DFT results

SnMg2SiP4 (I-4, #82) / DFT (r2SCAN) / net magnetic moment μ 0.0 Bohr magnetons per atom
CaFeReO6 (Pc) / hybrid DFT (HSE06) / formation energy from the elements -1.9 eV atom⁻¹
InAl3As4 (P-43m) / r²SCAN+rVV10 / crystal density 4.31 g/cm³ / E_compound − E_competing phases 10 meV per atom / E_coh 3.80 eV atom⁻¹
CeRuAsN (P4/nmm) / DFT (r2SCAN) / degree of elongation of the equilibrium particle shape 1 / flatness of the Wulff construction 1.57 / Wulff area fraction of the main facet family 31 % / weighted surface energy γ̄ (Wulff shape) 1.34 J m⁻² / E_form (5 nm NP) -0.984 eV atom⁻¹ / Wadell sphericity of the Wulff polyhedron 0.92